Q: What does RPBE//rev-vdW-DF2 give for the reaction Co(Me-amd)2(g) + Si2H6(g) → CoSi2(s) + 2 CH3CHNCH3(g) + 2 HCN(g) + 4 H2(g) (Me-amd: N,N'-dimethylacetamidinate) (remark: this method missed its lab check, putting depositions too far uphill)?
A: The reaction energy from total electronic energies is 0.39 eV, the Gibbs free energy of reaction at 200 °C and 1 bar partial pressure of each gas is -3.78 eV, the Gibbs free energy of reaction at 300 °C and 1 bar partial pressure of each gas is -4.52 eV and the Gibbs free energy of reaction at 400 °C and 1 bar partial pressure of each gas is -5.27 eV.

Q: What does r2SCAN+rVV10//rev-vdW-DF2 give for the reaction Ti(N(CH3)2)4(g) + 2 SiHCl3(g) → TiSi2(s) + 4 HCN(g) + 4 CH4(g) + 6 HCl(g) (remark: this method missed its lab check, putting depositions too far uphill)?
A: The reaction energy from total electronic energies is 10.70 eV, the Gibbs free energy of reaction at 200 °C and 1 bar partial pressure of each gas is 2.36 eV, the Gibbs free energy of reaction at 300 °C and 1 bar partial pressure of each gas is 0.84 eV and the Gibbs free energy of reaction at 400 °C and 1 bar partial pressure of each gas is -0.68 eV.

Q: What does optB88-vdW//rev-vdW-DF2 give for the reaction Sc(MeCp)3(g) + SiH3N(CH3)2(g) → ScSi(s) + 3 cyclo[C(CH2)CHCHCHCH](g) + CH3NCH2(g) + 7/2 H2(g) (remark: this method missed its lab check, putting depositions too far uphill)?
A: The reaction energy from total electronic energies is 6.96 eV, the Gibbs free energy of reaction at 200 °C and 1 bar partial pressure of each gas is 2.65 eV, the Gibbs free energy of reaction at 300 °C and 1 bar partial pressure of each gas is 1.91 eV and the Gibbs free energy of reaction at 400 °C and 1 bar partial pressure of each gas is 1.16 eV.

Q: What does rev-vdW-DF2 give for the reaction Rh(acac)(cod)(g) + 21/2 O3(g) → Rh(s) + 11 CO2(g) + 2 CO(g) + 19/2 H2O(g) (acac: acetylacetonate, cod: 1,5-cyclooctadiene) (remark: this method missed its lab check, putting depositions too far uphill)?
A: The reaction energy from total electronic energies is -76.40 eV, the Gibbs free energy of reaction at 200 °C and 1 bar partial pressure of each gas is -83.95 eV, the Gibbs free energy of reaction at 300 °C and 1 bar partial pressure of each gas is -85.57 eV and the Gibbs free energy of reaction at 400 °C and 1 bar partial pressure of each gas is -87.16 eV.

Q: What does r2SCAN+rVV10//rev-vdW-DF2 give for the reaction Pt(MeCp)(CH3)3(g) + CH3CH2OH(g) → Pt(s) + cyclo[C(CH2)CHCHCHCH](g) + CH3CHO(g) + 3 CH4(g) (remark: this method missed its lab check, putting depositions too far uphill)?
A: The reaction energy from total electronic energies is -0.93 eV, the Gibbs free energy of reaction at 200 °C and 1 bar partial pressure of each gas is -3.05 eV, the Gibbs free energy of reaction at 300 °C and 1 bar partial pressure of each gas is -3.44 eV and the Gibbs free energy of reaction at 400 °C and 1 bar partial pressure of each gas is -3.82 eV.

Q: What does r2SCAN+rVV10//rev-vdW-DF2 give for the reaction 2 Ru(Me-amd)2(CO)2(g) + Si3H8(g) → Ru2Si3(s) + 4 CH3NCCH2(g) + 4 HCN(g) + 4 CO(g) + 10 H2(g) (Me-amd: N,N'-dimethylacetamidinate) (remark: this method missed its lab check, putting depositions too far uphill)?
A: The reaction energy from total electronic energies is 15.69 eV, the Gibbs free energy of reaction at 200 °C and 1 bar partial pressure of each gas is 0.92 eV, the Gibbs free energy of reaction at 300 °C and 1 bar partial pressure of each gas is -1.66 eV and the Gibbs free energy of reaction at 400 °C and 1 bar partial pressure of each gas is -4.26 eV.

Task: estimate the RPBE//rev-vdW-DF2 result for the reaction Hf(N(CH3)2)4(g) + 9/2 (CH3)3CNH2(g) → HfN(s) + CH3C(CH2)CH3(g) + 4 CH3NCH2(g) + 7/2 HCN(g) + 21/2 CH4(g) (remark: this method missed its lab check, putting depositions too far uphill).
Answer: reaction energy from total electronic energies 3.54 eV, Gibbs free energy of reaction at 200 °C and 1 bar partial pressure of each gas -7.33 eV, Gibbs free energy of reaction at 300 °C and 1 bar partial pressure of each gas -9.29 eV and Gibbs free energy of reaction at 400 °C and 1 bar partial pressure of each gas -11.22 eV

Task: estimate the optB88-vdW//rev-vdW-DF2 result for the reaction 13 Al(CH3)3(g) + 5/2 [NiCl2]2(g) → Ni5Al3(s) + 10 Al(CH3)2Cl(g) + 19 CH3(g) (remark: this method missed its lab check, putting depositions too far uphill).
Answer: reaction energy from total electronic energies 13.10 eV, Gibbs free energy of reaction at 200 °C and 1 bar partial pressure of each gas 3.58 eV, Gibbs free energy of reaction at 300 °C and 1 bar partial pressure of each gas 1.92 eV and Gibbs free energy of reaction at 400 °C and 1 bar partial pressure of each gas 0.28 eV

Q: What does RPBE//rev-vdW-DF2 give for the reaction 1/2 [RuCl2(CO)3]2(g) + 3 [Al(CH3)2Cl]2(g) → RuAl2(s) + 4 Al(CH3)Cl2(g) + 3 CO(g) + 8 CH3(g) (remark: this method missed its lab check, putting depositions too far uphill)?
A: The reaction energy from total electronic energies is 15.17 eV, the Gibbs free energy of reaction at 200 °C and 1 bar partial pressure of each gas is 5.89 eV, the Gibbs free energy of reaction at 300 °C and 1 bar partial pressure of each gas is 4.20 eV and the Gibbs free energy of reaction at 400 °C and 1 bar partial pressure of each gas is 2.52 eV.

Q: What does optB88-vdW//rev-vdW-DF2 give for the reaction 5 Ti(N(CH3)2)4(g) + 3/2 Si3H8(g) → Ti5Si3(s) + 20 CH3NCH2(g) + 13 H2(g) + 3/2 SiH4(g) (remark: this method missed its lab check, putting depositions too far uphill)?
A: The reaction energy from total electronic energies is 27.10 eV, the Gibbs free energy of reaction at 200 °C and 1 bar partial pressure of each gas is 5.42 eV, the Gibbs free energy of reaction at 300 °C and 1 bar partial pressure of each gas is 1.64 eV and the Gibbs free energy of reaction at 400 °C and 1 bar partial pressure of each gas is -2.17 eV.

Task: estimate the RPBE//rev-vdW-DF2 result for the overall reaction WBr5(g) + (5/2) CH3CH2OH(g) = W(s) + (5/2) CH3CHO(g) + 5 HBr(g) (remark: this method missed its lab check, putting depositions too far uphill).
Answer: reaction energy from total electronic energies 2.69 eV, Gibbs free energy of reaction at 200 °C and 1 bar partial pressure of each gas -0.70 eV, Gibbs free energy of reaction at 300 °C and 1 bar partial pressure of each gas -1.25 eV and Gibbs free energy of reaction at 400 °C and 1 bar partial pressure of each gas -1.81 eV

Q: What does r2SCAN+rVV10//rev-vdW-DF2 give for the reaction MoO2(acac)2(g) + 4/3 BH3(g) → Mo(s) + 4/3 BH2OC(CH3)(CHC(CH3)(O))(g) + 10/3 CO(g) + 3 H2(g) (acac: acetylacetonate) (remark: this method missed its lab check, putting depositions too far uphill)?
A: The reaction energy from total electronic energies is 4.14 eV, the Gibbs free energy of reaction at 200 °C and 1 bar partial pressure of each gas is -0.07 eV, the Gibbs free energy of reaction at 300 °C and 1 bar partial pressure of each gas is -0.81 eV and the Gibbs free energy of reaction at 400 °C and 1 bar partial pressure of each gas is -1.55 eV.

Task: estimate the RPBE//rev-vdW-DF2 result for ZrSi2(s) formation via ZrBr4(g) + 2 Si2H6(g) → ZrSi2(s) + 2 SiBr2(g) + 6 H2(g) (remark: this method missed its lab check, putting depositions too far uphill).
Answer: reaction energy from total electronic energies 3.13 eV, Gibbs free energy of reaction at 200 °C and 1 bar partial pressure of each gas 0.18 eV, Gibbs free energy of reaction at 300 °C and 1 bar partial pressure of each gas -0.37 eV and Gibbs free energy of reaction at 400 °C and 1 bar partial pressure of each gas -0.92 eV

Q: What does r2SCAN+rVV10//rev-vdW-DF2 give for the reaction 7/3 Ru(s) + Ru(hfac)2(CO)2(g) → 9 C(s) + 10/3 RuF3(g) + 3 CO2(g) + 2 HF(g) (hfac: hexafluoroacetylacetonate) (remark: this method missed its lab check, putting depositions too far uphill)?
A: The reaction energy from total electronic energies is 5.78 eV, the Gibbs free energy of reaction at 200 °C and 1 bar partial pressure of each gas is -0.94 eV, the Gibbs free energy of reaction at 300 °C and 1 bar partial pressure of each gas is -2.23 eV and the Gibbs free energy of reaction at 400 °C and 1 bar partial pressure of each gas is -3.51 eV.

Q: What does RPBE//rev-vdW-DF2 give for the reaction 9 Cu(P(CH3)3)Cp(g) + 7 Al(CH3)3(g) → Cu9Al4(s) + 3 Al(CH3)2Cp(g) + 6 CpH(g) + 9 P(CH3)3(g) + 15/2 C2H4(g) + 9/2 H2(g) (remark: this method missed its lab check, putting depositions too far uphill)?
A: The reaction energy from total electronic energies is 1.36 eV, the Gibbs free energy of reaction at 200 °C and 1 bar partial pressure of each gas is -6.92 eV, the Gibbs free energy of reaction at 300 °C and 1 bar partial pressure of each gas is -8.40 eV and the Gibbs free energy of reaction at 400 °C and 1 bar partial pressure of each gas is -9.84 eV.

Q: What does RPBE//rev-vdW-DF2 give for the reaction 21/4 ZrSi2(s) + ZrCpCl3(g) → 11/2 ZrSi(s) + 5 SiC(s) + 3/4 ZrCl4(g) + 5/2 H2(g) (remark: this method missed its lab check, putting depositions too far uphill)?
A: The reaction energy from total electronic energies is -0.85 eV, the Gibbs free energy of reaction at 200 °C and 1 bar partial pressure of each gas is -2.20 eV, the Gibbs free energy of reaction at 300 °C and 1 bar partial pressure of each gas is -2.37 eV and the Gibbs free energy of reaction at 400 °C and 1 bar partial pressure of each gas is -2.54 eV.

Task: estimate the rev-vdW-DF2 result for the reaction Ni(Me-amd)2(g) + 2 HCHO(g) → Ni(s) + 2 C2H2(g) + 4 HCN(g) + 2 CO(g) + 7 H2(g) (Me-amd: N,N'-dimethylacetamidinate) (remark: this method missed its lab check, putting depositions too far uphill).
Answer: reaction energy from total electronic energies 12.24 eV, Gibbs free energy of reaction at 200 °C and 1 bar partial pressure of each gas 2.44 eV, Gibbs free energy of reaction at 300 °C and 1 bar partial pressure of each gas 0.79 eV and Gibbs free energy of reaction at 400 °C and 1 bar partial pressure of each gas -0.88 eV

Task: estimate the r2SCAN+rVV10//rev-vdW-DF2 result for the reaction 5 TiI4(g) + 4 SiCl4(g) + 18 H2(g) → Ti5Si4(s) + 16 HCl(g) + 20 HI(g) (remark: this method missed its lab check, putting depositions too far uphill).
Answer: reaction energy from total electronic energies 28.78 eV, Gibbs free energy of reaction at 200 °C and 1 bar partial pressure of each gas 21.57 eV, Gibbs free energy of reaction at 300 °C and 1 bar partial pressure of each gas 20.18 eV and Gibbs free energy of reaction at 400 °C and 1 bar partial pressure of each gas 18.81 eV

Task: estimate the rev-vdW-DF2 result for the reaction Ir(hfac)(CO)2(g) + 7/4 O2(g) → Ir(s) + CF3CHO(g) + 3/2 CF2O(g) + 3/2 CO2(g) + 2 CO(g) (hfac: hexafluoroacetylacetonate) (remark: this method missed its lab check, putting depositions too far uphill).
Answer: reaction energy from total electronic energies -5.24 eV, Gibbs free energy of reaction at 200 °C and 1 bar partial pressure of each gas -7.95 eV, Gibbs free energy of reaction at 300 °C and 1 bar partial pressure of each gas -8.47 eV and Gibbs free energy of reaction at 400 °C and 1 bar partial pressure of each gas -8.99 eV

Task: estimate the r2SCAN+rVV10//rev-vdW-DF2 result for the reaction Ru(acac)3(g) + 23/2 O3(g) → Ru(s) + 15 CO2(g) + 21/2 H2O(g) (acac: acetylacetonate) (remark: this method missed its lab check, putting depositions too far uphill).
Answer: reaction energy from total electronic energies -90.51 eV, Gibbs free energy of reaction at 200 °C and 1 bar partial pressure of each gas -98.89 eV, Gibbs free energy of reaction at 300 °C and 1 bar partial pressure of each gas -100.70 eV and Gibbs free energy of reaction at 400 °C and 1 bar partial pressure of each gas -102.48 eV

Q: What does optB88-vdW//rev-vdW-DF2 give for the formation of solid Ni3Al via 3 Ni(CO)4(g) + Al(CH3)3(g) → Ni3Al(s) + 12 CO(g) + 3 CH3(g) (remark: this method missed its lab check, putting depositions too far uphill)?
A: The reaction energy from total electronic energies is 11.93 eV, the Gibbs free energy of reaction at 200 °C and 1 bar partial pressure of each gas is 4.00 eV, the Gibbs free energy of reaction at 300 °C and 1 bar partial pressure of each gas is 2.52 eV and the Gibbs free energy of reaction at 400 °C and 1 bar partial pressure of each gas is 1.06 eV.

Q: What does rev-vdW-DF2 give for the reaction 2 Cu(s) + Cu(P(CH3)3)(acac)(g) → Cu3P(s) + 3 C(s) + CO2(g) + 4 CH4(g) (acac: acetylacetonate) (remark: this method missed its lab check, putting depositions too far uphill)?
A: The reaction energy from total electronic energies is -2.34 eV, the Gibbs free energy of reaction at 200 °C and 1 bar partial pressure of each gas is -4.97 eV, the Gibbs free energy of reaction at 300 °C and 1 bar partial pressure of each gas is -5.47 eV and the Gibbs free energy of reaction at 400 °C and 1 bar partial pressure of each gas is -5.94 eV.

Q: What does RPBE//rev-vdW-DF2 give for the reaction Ru(chd)(CO)3(g) + Al(CH3)3(g) → RuAl(s) + C6H6(g) + 1/4 C2H4(g) + 3 CO(g) + 5/2 CH4(g) (chd: 1,3-cyclohexadiene) (remark: this method missed its lab check, putting depositions too far uphill)?
A: The reaction energy from total electronic energies is -0.60 eV, the Gibbs free energy of reaction at 200 °C and 1 bar partial pressure of each gas is -3.61 eV, the Gibbs free energy of reaction at 300 °C and 1 bar partial pressure of each gas is -4.19 eV and the Gibbs free energy of reaction at 400 °C and 1 bar partial pressure of each gas is -4.76 eV.

Q: What does r2SCAN+rVV10//rev-vdW-DF2 give for the reaction 5 Mo((CH3)3CN)2(N(CH3)2)2(g) + 3/2 Si2H6(g) → Mo5Si3(s) + 10 CH3C(CH2)CH3(g) + 20 HCN(g) + 59/2 H2(g) (remark: this method missed its lab check, putting depositions too far uphill)?
A: The reaction energy from total electronic energies is 44.71 eV, the Gibbs free energy of reaction at 200 °C and 1 bar partial pressure of each gas is 1.62 eV, the Gibbs free energy of reaction at 300 °C and 1 bar partial pressure of each gas is -5.79 eV and the Gibbs free energy of reaction at 400 °C and 1 bar partial pressure of each gas is -13.25 eV.

Q: What does RPBE//rev-vdW-DF2 give for the reaction Ti(N(CH3)2)2Cl2(g) + NH3(g) → TiN(s) + 3/2 HN(CH3)2(g) + 1/2 CH3NCH2(g) + 2 HCl(g) (remark: this method missed its lab check, putting depositions too far uphill)?
A: The reaction energy from total electronic energies is 1.68 eV, the Gibbs free energy of reaction at 200 °C and 1 bar partial pressure of each gas is 0.27 eV, the Gibbs free energy of reaction at 300 °C and 1 bar partial pressure of each gas is 0.03 eV and the Gibbs free energy of reaction at 400 °C and 1 bar partial pressure of each gas is -0.20 eV.

Q: What does optB88-vdW//rev-vdW-DF2 give for the reaction Ni(EtCp)2(g) + SiH3N(CH3)2(g) → NiSi(s) + 2 cyclo[C(CHCH3)CHCHCHCH](g) + CH3NCH2(g) + 3 H2(g) (remark: this method missed its lab check, putting depositions too far uphill)?
A: The reaction energy from total electronic energies is 1.81 eV, the Gibbs free energy of reaction at 200 °C and 1 bar partial pressure of each gas is -1.24 eV, the Gibbs free energy of reaction at 300 °C and 1 bar partial pressure of each gas is -1.77 eV and the Gibbs free energy of reaction at 400 °C and 1 bar partial pressure of each gas is -2.30 eV.

Q: What does optB88-vdW//rev-vdW-DF2 give for the formation of solid NiAl from Ni(CO)4(g) and 2 Al(CH3)2Cl(g) with release of Al(CH3)Cl2(g), 4 CO(g) and 3 CH3(g) (remark: this method missed its lab check, putting depositions too far uphill)?
A: The reaction energy from total electronic energies is 7.04 eV, the Gibbs free energy of reaction at 200 °C and 1 bar partial pressure of each gas is 3.44 eV, the Gibbs free energy of reaction at 300 °C and 1 bar partial pressure of each gas is 2.79 eV and the Gibbs free energy of reaction at 400 °C and 1 bar partial pressure of each gas is 2.14 eV.

Q: What does RPBE//rev-vdW-DF2 give for the reaction Co(Me-amd)2(g) + 2 HCHO(g) → Co(s) + 2 C2H2(g) + 4 HCN(g) + 2 CO(g) + 7 H2(g) (Me-amd: N,N'-dimethylacetamidinate) (remark: this method missed its lab check, putting depositions too far uphill)?
A: The reaction energy from total electronic energies is 10.33 eV, the Gibbs free energy of reaction at 200 °C and 1 bar partial pressure of each gas is 0.65 eV, the Gibbs free energy of reaction at 300 °C and 1 bar partial pressure of each gas is -0.98 eV and the Gibbs free energy of reaction at 400 °C and 1 bar partial pressure of each gas is -2.62 eV.

Task: estimate the RPBE//rev-vdW-DF2 result for the reaction Cu(dmap)2(g) + 2 [Al(CH3)2Cl]2(g) → Cu(s) + 2 Al(dmap)(CH3)2(g) + 2 Al(CH3)Cl2(g) + 2 CH3(g) (dmap: 1-dimethylamino-2-propoxide) (remark: this method missed its lab check, putting depositions too far uphill).
Answer: reaction energy from total electronic energies 1.28 eV, Gibbs free energy of reaction at 200 °C and 1 bar partial pressure of each gas -1.17 eV, Gibbs free energy of reaction at 300 °C and 1 bar partial pressure of each gas -1.62 eV and Gibbs free energy of reaction at 400 °C and 1 bar partial pressure of each gas -2.07 eV

Task: estimate the rev-vdW-DF2 result for the reaction TiCpCl3(g) + 5 Al(C2H5)3(g) → Al3Ti(s) + AlCp(g) + AlCl3(g) + 15 C2H4(g) + 15/2 H2(g) (remark: this method missed its lab check, putting depositions too far uphill).
Answer: reaction energy from total electronic energies 14.25 eV, Gibbs free energy of reaction at 200 °C and 1 bar partial pressure of each gas 0.79 eV, Gibbs free energy of reaction at 300 °C and 1 bar partial pressure of each gas -1.56 eV and Gibbs free energy of reaction at 400 °C and 1 bar partial pressure of each gas -3.89 eV

Q: What does RPBE//rev-vdW-DF2 give for the reaction MoH2Cp2(g) + 2/3 Si3H8(g) → MoSi2(s) + 2 CpH(g) + 8/3 H2(g) (remark: this method missed its lab check, putting depositions too far uphill)?
A: The reaction energy from total electronic energies is -1.65 eV, the Gibbs free energy of reaction at 200 °C and 1 bar partial pressure of each gas is -3.37 eV, the Gibbs free energy of reaction at 300 °C and 1 bar partial pressure of each gas is -3.72 eV and the Gibbs free energy of reaction at 400 °C and 1 bar partial pressure of each gas is -4.06 eV.

Task: estimate the rev-vdW-DF2 result for the reaction 13 Al(CH3CH(CH2)CH3)3(g) + 3 TiI4(g) → Ti3Al(s) + 12 Al(CH3CH(CH2)CH3)2I(g) + 15/2 CH3CH(CH3)CH3(g) + 15/2 CH3C(CH2)CH3(g) (remark: this method missed its lab check, putting depositions too far uphill).
Answer: reaction energy from total electronic energies -0.94 eV, Gibbs free energy of reaction at 200 °C and 1 bar partial pressure of each gas -9.89 eV, Gibbs free energy of reaction at 300 °C and 1 bar partial pressure of each gas -11.68 eV and Gibbs free energy of reaction at 400 °C and 1 bar partial pressure of each gas -13.45 eV